The reaction SiH3CH3(g) → SiH2CH3* + H* (dissociative adsorption) at neighbouring atoms of two dimers in one row (bare Si and bare Si) on hydrogen-passivated (2×1) reconstruction of the silicon (001) surface, outside the reaction site (A = 2.36 nm² per surface cell) was studied in rev-vdW-DF2//r2SCAN+rVV10 (remark: not checked against measurements), where its precursor-state adsorption energy before reaction (negative = bound) equals -0.48 eV and its overall reaction energy, from the separated reactants to the product equals -2.47 eV.